Calculated properties

[r²SCAN molecular dynamics] bare Si(100), with buckled dimers (p(2×2)), one impact of a neutral 50 eV Kr atom, incident along the normal, aimed at a point 0.1 Å from the highest Si atom, on a line that passes 0.10 Å from Si at the top and 1.82 Å from Si 1.4 Å below the top, slab at 0 K, depths below the host's highest atom, negative above it (remark: one trajectory, not a mean): distance from the projectile to the nearest atom at 36.1 fs = 2.14 angstrom, distance from the projectile to the nearest atom at 49.1 fs = 2.65 angstrom, distance from the projectile to the nearest atom at 118.4 fs = 2.35 angstrom, distance from the projectile to the nearest atom at 241.8 fs = 2.88 angstrom, distance from the projectile to the nearest atom at 367.8 fs = 2.69 angstrom, distance from the projectile to the nearest atom at 535.8 fs = 2.87 angstrom
[r²SCAN molecular dynamics] OH-covered a-HfO2 (6.7 per nm²), one impact of a neutral 25 eV Ar atom, incident at 90° to the surface plane, undeflected path 1.81 Å from H and 1.95 Å from O, respectively 0.8 and 1.2 Å beneath the highest host atom, depth positive below that atom, target temperature 0 K (remark: one trajectory, not a mean; a learned potential made the glass): distance from the projectile to the nearest atom at 1.2 fs = 2.98 angstrom, distance from the projectile to the nearest atom at 7.1 fs = 2.50 angstrom, distance from the projectile to the nearest atom at 13 fs = 2.14 angstrom, distance from the projectile to the nearest atom at 19 fs = 2.04 angstrom, distance from the projectile to the nearest atom at 25.1 fs = 2.20 angstrom, distance from the projectile to the nearest atom at 31.2 fs = 2.28 angstrom
[r²SCAN molecular dynamics] α-cristobalite SiO2(101) with 4.9 single silanols per nm², one impact of a neutral 25 eV Ar atom, incident along the normal, on a line that passes 0.60 Å from H 0.1 Å above the top and 1.31 Å from O 0.3 Å below the top, slab at 0 K, depths below the host's highest atom, negative above it (remark: one trajectory, not a mean): distance from the projectile to the nearest atom at 1.2 fs = 2.98 angstrom, distance from the projectile to the nearest atom at 7.1 fs = 2.34 angstrom, distance from the projectile to the nearest atom at 13 fs = 1.76 angstrom, distance from the projectile to the nearest atom at 19 fs = 1.53 angstrom, distance from the projectile to the nearest atom at 22 fs = 1.71 angstrom, distance from the projectile to the nearest atom at 26 fs = 1.94 angstrom